{"compound": "tetragonal BaCuLaSe₄", "space_group": "No. 107", "method": "GGA-PBEsol", "formation energy per atom [eV/atom]": -1.38}
{"compound": "CdAl4As4Se", "space_group": "R3m", "method": "r²SCAN", "static relative permittivity": 10.3}